Computed values

C16H19FO (P21) / r2SCAN + spin-orbit coupling / valence-band spin splitting 0.00 meV / conduction band spin-splitting energy 0.00 meV